Calculated properties

Rh on Si's site in 4H-SiC (P63mc) (4H polytype, charge -1, spin 1, on the hexagonal site of Si, about Cs symmetry, nucleus: C with 4 Si at 1.88 to 1.90 Å, 4.76 Å from the atom with the most spin) was studied in r²SCAN on HSE06 geometries (remark: the ground state is unsure; in a test radical the isotropic part was over 25% off the all-electron value), where its ¹³C Fermi contact term a equals 9.99 MHz and its axial component b of the carbon-13 hyperfine tensor (A∥ = a + 2b) equals 1.07 MHz.